Crystal	Case	Method	Remark	Result
bare Ru(0001) substrate	ordered monolayer of the amine C4H11N (R-NH2 → RNH2*, R = butyl), 5.29 molecules/nm², 1 per cell	BEEF-vdW on rev-vdW-DF2 geometries	not checked against measurements	SAM formation energy per molecule vs the unfunctionalized surface and gas-phase precursor (negative if exothermic) -0.85 eV; surface work function prior to functionalisation 5.23 eV
parallel-stacked bilayer InSe switched from AbbA BccB to AbbA CaaC by interlayer sliding	strain: +4% biaxial, stacking order: bottom → top, anions: uppercase	LDA	the same calculation in r2SCAN+rVV10 missed its lab check	width of a shear stacking boundary according to the Frenkel-Kontorova model 2.77 nm
amorphous SiO2 with 4.1 OH per nm²	reaction O-[C4H12NSi]* + HfCp(NMe2)3 → O-Hf(C5H5)(NMe2)2* + [C4H12NSi]NMe2 (HfCp(NMe2)3 = (cyclopentadienyl)tris(dimethylamido)hafnium) at a full inhibitor layer of bis(dimethylamino)dimethylsilane (bound by SiMe2(NMe2)2 + H* → SiC4H12N* + C2H7N; 2.1 per nm²), less one molecule per cell,, 1.45 nm² cell	HSE06-D3(BJ)//r2SCAN+rVV10	not checked against measurements; one patch of a glass that a learned potential made; the reference layer relaxed to a lower form; the slab has a lower form	energy of the transition state with respect to the separated reactants 1.32 eV; ΔE‡ (from the adsorbed state) 2.27 eV; reaction energy to the adsorbed products, relative to the separated reactants -0.28 eV; reaction energy from the separated reactants to the separated products -0.52 eV
gas-phase dissociative electron attachment e⁻ + CrO2HEt → CrO2Et + H⁻	-	PBE0-D3(BJ)//ωB97X-D3(BJ)	not checked against measurements; the double hybrid and the other functionals disagree	thermochemical threshold Eth(0 K) 1.44 eV
freestanding HfO₂ membrane with (111) faces and 3 cation layers, derived from the polar oIII polymorph (Pca2_1)	Ps along c, 1 × (F⁻ adsorbed on the + face, F replacing O on the − face) per cell of area 45 Å²	one-shot HSE06 on r2SCAN+rVV10 orbitals and geometries	not checked against measurements; the k-mesh can miss a band edge	electron affinity E_vac − EC (bulk EC, surface with positive bound polarization charge) 2.44 eV; bulk-referenced electron affinity (negative polarization face) 1.89 eV
c-silicon	defect pair of substitutional As and substitutional Pt, charge -1, spin 1, about C3v symmetry, nucleus: Si with 4 Si at 2.35 to 2.36 Å, 5.99 Å from the atom with the most spin, mean of 3 alike	DD-PBE0 on HSE06 geometries	the ground state is unsure; sensitive to the k-mesh; rough, as it's sensitive to the k-mesh; the isotropic part lacks core polarization	²⁹Si Fermi contact term -5.25 MHz; axial component b of the ²⁹Si hyperfine tensor (A∥ = a + 2b) -0.91 MHz
Bi (single atom) / free-standing 1L h-BN with tetravacancy (1 B + 3 adjacent atoms missing)	-	r2SCAN+rVV10	not checked against measurements	penetration barrier through the sheet from the landing site 3.18 eV
reaction CoCp(CO)2* → Co(cyclo[CCHCHCHCH])(CO)2* + H* on Si-terminated CoSi2(111) precovered with 1.3 Co(Cp) per nm²	surface cell area 1.49 nm²	RPBE//rev-vdW-DF2	-	reverse Ea relative to isolated adsorbed products 0.90 eV; Ea,app (from the gas-phase reactant) 1.48 eV
interstitial Co inside the layer in free-standing monolayer 2H-WS2	-	r2SCAN+rVV10+SOC	the same atoms are lower as another defect; such values missed their lab check	(2+/+) level relative to the valence band maximum -0.59 eV; (2+/+) level's depth below the conduction band minimum 2.30 eV; ε(+2/+1) − E_vac -6.32 eV; (+/0) level relative to the valence band maximum 0.04 eV; (+/0) level's depth below the conduction band minimum 1.67 eV; ε(+1/0) − E_vac -5.68 eV
amorphous Al2O3 with 7.2 OH per nm²	MoO2Cl2 adsorbed on a full inhibitor layer of benzotriazole (bound by benzotriazole + OH* → C6H4N3* + H2O; 3.6 per nm²), less one molecule per cell,, 1.11 nm² cell, gas at 10 Pa	transition-state theory on HSE06-D3(BJ)//r2SCAN+rVV10	not checked against measurements; one patch of a glass that a learned potential made; the slab has a lower form; with estimated vibrations	log₁₀ of the equilibrium fractional surface coverage of the undissociated molecule at 400 °C, reactions excluded -4.2
clean (110) surface of tungsten	one impact of a neutral 5 eV H atom, at normal incidence, aiming point 0.1 Å from the highest W atom, line of incidence 0.10 Å from surface W and 1.48 Å from W at a depth of 2.1 Å, substrate at 0 K, depths relative to the highest substrate atom, positive into the substrate	r2SCAN molecular dynamics	one trajectory, not a mean; leaves out the loss to the electrons, which may be larger	distance from the projectile to the nearest atom at 10.5 fs 2.52 angstrom
Ir_2 adsorbed on pristine β-Si₃N₄(0001)	lowest-energy isomer identified, without surface reaction	r2SCAN+rVV10	this method missed its lab check; the surface is metastable, as it has a lower form	Eb/n relative to isolated adatoms (positive = attractive) 0.38 eV; energy to remove one atom from the cluster as an isolated adatom 0.75 eV; E_f/atom, referenced to the bulk metal 1.19 eV; Eb/n relative to isolated gas-phase atoms (positive = bound) 6.38 eV